Calculated properties

Formula	Space group	Method	Remark	Result
PdTiTe2	P21/c, No. 14	r²SCAN+rVV10	-	Te 5p electron count per atom (filled states) 4.3; centroid of the occupied Te 5p PDOS (EF = 0) -3.03 eV
Tl2ZrSeS2	P21/m	r²SCAN+rVV10	-	Tl 6s electron count per atom (filled states) 1.8; centroid of the occupied Tl 6s PDOS (E_VBM = 0) -4.77 eV; Tl 6p electron count per atom (filled states) 1.0; Zr 4d electron count per atom (filled states) 2.6; Se 4p electron count per atom (filled states) 4.5; centroid of the occupied Se 4p PDOS (E_VBM = 0) -2.28 eV
V2Fe3Ru3	R3m, No. 160	DFT-r2SCAN	-	electronic density of states at the Fermi level N(EF) 0.22 per eV per atom
Pd3Cu2Ag2	C2/m, No. 12	DFT-r2SCAN	metallic, and in good metals electrons carry most of the heat	bulk modulus divided by modulus of rigidity 3.55; P-wave velocity VP 4.38 km/s; transverse wave speed cT 1.98 km/s; mean sound velocity vm 2.23 km/s; T_Debye 272 K; glass limit of κ_lat 0.78 W/m-K
Ca3AgAu4	P4/mmm, No. 123	DFT-r2SCAN	-	imaginary part of the interband dielectric function at 3 eV 4.5; imaginary part of the interband dielectric function at 5 eV 4.4
Hf5O2N5	C2/m	DFT-r2SCAN	-	formation energy per atom -2.32 eV per atom
Cs3In2Br9	P63/mmc	DFT-HSE06	-	theoretical E_gap 3.43 eV
Sc4InSbN2	P-6m2, No. 187	DFT-r2SCAN	-	theoretical E_gap 0.00 eV
La3Al4Sn2	P-62m	DFT-r2SCAN	-	Sn 5s electron count per atom (filled states) 1.3; centroid of the occupied Sn 5s PDOS (EF = 0) -7.59 eV; Sn 5p electron count per atom (filled states) 2.7; centroid of the occupied Sn 5p PDOS (EF = 0) -2.32 eV
Pd8Al2Te	C2/m, No. 12	DFT-r2SCAN	-	Te 5p electron count per atom (filled states) 3.9; centroid of the occupied Te 5p PDOS (EF = 0) -4.99 eV
BaPdGa	C2/m, No. 12	DFT-r2SCAN	-	Ga 4p electron count per atom (filled states) 2.5; centroid of the occupied Ga 4p PDOS (EF = 0) -1.78 eV
LaAu3(CN)6·3H2O	P63/mcm, No. 193	r²SCAN shifted to the HSE06 gap + SOC	-	theoretical absorption onset energy minus bandgap 0.00 eV; direct optical absorption onset E_onset at 10 μm⁻¹ 2.44 eV; direct optical absorption coefficient α at λ = 589 nm 2.7 per μm; maximum theoretical PV efficiency for a 0.5-micrometer-thick absorber (direct absorption only) 21.7 %
KNaAmF6	P-1, No. 2	DFT-r2SCAN	-	magnitude of e²qQ/h at the Na site 4.23 MHz; highest nuclear quadrupole resonance frequency of sodium 2.16 MHz
Ag2MnInSe4	I-4, No. 82	r²SCAN+rVV10	-	magnitude of e²qQ/h at the In site 9.24 MHz; highest nuclear quadrupole resonance frequency of indium 1.54 MHz; electric field gradient (EFG) Vzz at selenium nuclei 11.5 ×10²¹ V/m²; asymmetry parameter η of the Se EFG tensor 0.14
FePdAgAu	P4mm, No. 99	DFT-r2SCAN	-	11 component of the elastic stiffness tensor in Voigt notation 214 GPa; 12 component of the elastic stiffness tensor in Voigt notation 99.9 GPa; 13 component of the elastic stiffness tensor in Voigt notation 125 GPa; 33 component of the elastic stiffness tensor in Voigt notation 175 GPa; 44 component of the elastic stiffness tensor in Voigt notation 55.5 GPa; 66 component of the elastic stiffness tensor in Voigt notation 28.0 GPa
Re4Ge7	P-4c2, No. 116	DFT-r2SCAN	-	electron DOS effective mass 4.2 m₀; effective conduction band density of states (300 K) 2.2e+20 cm^-3; energy separation to the next conduction band 0.00 eV; hole effective mass mp* 1.1 m₀; hole DOS effective mass 1.3 m₀; VB effective density of states at room temperature 3.6e+19 cm^-3
epsilon-Bi2O3	Pccn, No. 56	DFT-r2SCAN	-	electric field gradient (EFG) Vzz at bismuth nuclei -57.2 ×10²¹ V/m²; asymmetry parameter η of the Bi EFG tensor 0.48; magnitude of e²qQ/h at the Bi site 584 MHz; highest nuclear quadrupole resonance frequency of bismuth 95.5 MHz
Ti2SeS3	R-3m	r²SCAN+rVV10	-	bulk modulus B 38 GPa
Mg2AlSn	I4/mmm, No. 139	DFT-r2SCAN	-	imaginary part of the interband dielectric function at 3 eV 12; imaginary part of the interband dielectric function at 5 eV 1.8
Na3LiPb3O8	R-3m, No. 166	DFT-r2SCAN	-	mean Na Bader volume 8.5 Å3; mean Li Bader volume 3.2 Å3; mean Pb Bader volume 14.1 Å3; mean O Bader volume 16.3 Å3
Ba4SrO5	I4/m, No. 87	DFT-r2SCAN	-	m* of holes parallel to the (001) plane 6.4 m₀; mh* (∥ c) 0.39 m₀
La(OH)2F	P21/m, No. 11	DFT-HSE06	-	theoretical min. direct gap 6.29 eV; bandgap calculated with spin–orbit coupling (SOC) 6.28 eV
CaBiVO5	P21/c, No. 14	r²SCAN shifted to the HSE06 gap	-	n(0) 2.00; high-frequency dielectric constant ε∞ 4.00; n(589 nm) 2.06; optical anisotropy Δn in the long-wavelength limit 0.057; Δn at 589 nm 0.070; Abbe number (νd) 24
BaSr3Pd	Cmmm	r²SCAN+rVV10	-	cell volume per atom 46.7 A^3/atom